Computed values

## Hg6SSe5 (space group P1), Br_Se center (site 5 of 5), 1 in every 10 substituted
r2SCAN results
lattice constant a: 4.375 Å
lattice constant b: 7.597 Å
lattice constant c: 11.57 Å
mean distance from the doped site to its 4 nearest neighbours: 3.016 Å
change in volume per atom: 2.416 %

## CeTi2O6 (space group P-31m)
PBEsol results
lattice constant a: 5.070 Å
lattice constant c: 4.840 Å

## Ba3MgAg3 (space group P-1), V_Mg (q = 0) center, 28-atom cell, μ_i = μ_i(pure element)
SG4 results
remark: doubtful: it includes the strain energy of another functional's geometry
defect formation energy: 0.9 eV

## Pd3NiSe4 (space group P42/m), Cr_Pd center (site 1 of 2), 1 in every 12 substituted
PBEsol+DMFT results
largest lasting moment of a d shell in the paramagnet: 4.130 μB
largest instantaneous moment of a d shell: 4.223 μB

## AgZn5 (space group P-62m), neutral B interstitial, 36-atom cell
OFR2 results
density of states within about 0.4 eV of the Fermi level: 0.221 states/eV per atom

## Sc3AlN2 (space group P63/mmc), S substituting for N, 1 in 16
r2SCAN results
density of states within about 0.4 eV of the Fermi level: 0.322 states/eV per atom

## TaAl6 (space group I4/mmm), (101) surface, 8.4 Å film
MACE-MPA-0 (machine-learned potential) results
surface energy: 1.2 J/m2

## Ba2Sr3In5Sn (space group P-6m2), Sn_In (q = 0) center (10-fold site), 33-atom supercell
HSE06 results
density of states within about 0.4 eV of the Fermi level: 0.306 states/eV per atom

## SbTe (space group P-3m1), Mn substituting for Sb (site 1 of 3), 1 in 18
vdW-DF2 results
remark: doubtful: the moment doesn't fit the electron count, so bands are partly filled on this k-mesh
theoretical gap between filled and empty levels: 0.000 eV

## MnIn2SnO6 (space group R-3), V_In (q = 0) center, 30-atom supercell
r2SCAN results
remark: not the ground state
density of states within about 0.4 eV of the Fermi level: 0.029 states/eV per atom
spin polarisation near the Fermi level: 99.66 %
net spin moment of the cell: 12 μB
largest spin moment on one atom: 4.473 μB

## BaSrTiSnO6 (space group F-43m)
AM05+U results
shear modulus (Hill average): 100.6 GPa
Young's modulus (Hill average): 250.5 GPa
highest zone-centre vibration of the computed cell: 787.2 cm⁻¹
Poisson's ratio (Hill average): 0.245
longitudinal speed of sound in a polycrystal: 6.955 km/s
transverse speed of sound in a polycrystal: 4.040 km/s

## Ag3CuAl2 (space group P3m1)
r2SCAN+SOC results
density of states within about 0.4 eV of the Fermi level: 0.279 states/eV per atom

## SbSeO (space group C2), sheet, 2-layer stack
HSE06+D3(BJ) results
ionization energy: 5.7 eV

## BiIn3Sb2Te9 (space group Cm), sheet, 2 layers
r2SCAN+D3(BJ) results
cleavage energy: 0.3 J/m2

## VPd5 (space group Cmmm), (100) slab, d_slab = 3.8 Å
PBEsol results
density of states within about 0.2 eV of the Fermi level: 0.972 states/eV per atom
spin polarisation near the Fermi level: 18.96 %
largest spin moment on one atom: 0.451 μB

## H4NF (space group P-43m)
DD-r2SCANH results
theoretical band gap: 11.5 eV